WVS3Te (P3m1) | PBEsol+DMFT | largest persistent d-electron local moment in the paramagnet: 0.731 μ_B | max. d-shell μ_inst: 1.952 μ_B | quasiparticle mass enhancement factor m*/mb: 1.664
NbSnS2Se2 (P-3m1), -2.4% biaxial strain in the (0001) plane | PBEsol+DMFT | largest persistent d-electron local moment in the paramagnet: 0.182 μ_B | max. d-shell μ_inst: 1.710 μ_B | quasiparticle mass enhancement factor m*/mb: 1.134
NaRhSe2 (sodium rhodium selenide) (R3m) | PBEsol+DMFT | largest persistent d-electron local moment in the paramagnet: 0.035 μ_B | max. d-shell μ_inst: 1.163 μ_B
Sr4NiPtCu2P4 (Imm2) | PBEsol+DMFT | largest persistent d-electron local moment in the paramagnet: 0.084 μ_B | max. d-shell μ_inst: 0.925 μ_B | quasiparticle mass enhancement factor m*/mb: 1.126
SrCa2LaNi intermetallic (P4/mmm), -2.25% biaxial strain in the (100) plane | PBEsol+DMFT | largest persistent d-electron local moment in the paramagnet: 0.009 μ_B | max. d-shell μ_inst: 0.924 μ_B | quasiparticle mass enhancement factor m*/mb: 1.022
LaFe2Ga2 intermetallic (I4/mmm) | PBEsol+DMFT | largest persistent d-electron local moment in the paramagnet: 1.990 μ_B | max. d-shell μ_inst: 2.461 μ_B | quasiparticle mass enhancement factor m*/mb: 4.978
BaNi2P2 (barium nickel phosphide) (I4/mmm), +3.6% biaxial strain in the (001) plane | PBEsol+DMFT | largest persistent d-electron local moment in the paramagnet: 0.061 μ_B | max. d-shell μ_inst: 1.003 μ_B | quasiparticle mass enhancement factor m*/mb: 1.189
V5Fe3 intermetallic (Cmmm) | PBEsol+DMFT (remark: doubtful: the result may owe much to the strain of another method's geometry) | largest persistent d-electron local moment in the paramagnet: 0.571 μ_B | max. d-shell μ_inst: 1.909 μ_B | quasiparticle mass enhancement factor m*/mb: 1.609